Simulation summary

r2SCAN+rVV10//rev-vdW-DF2 predicts that the reaction Ru(PhEt)(chd)* → Ru(chd)* + PhEt* on Ru(0001) precovered with 0.6 PhEt per nm² (1.59 nm² cell, PhEt: ethylbenzene, chd: 1,3-cyclohexadiene) (remark: the same calculation in rev-vdW-DF2 missed its lab check on clean surfaces' barriers; the clean surface's value is doubtful; DFT didn't follow the whole path) has a transition-state energy relative to that on the clean surface, both referenced to the gas phase of -0.11 eV.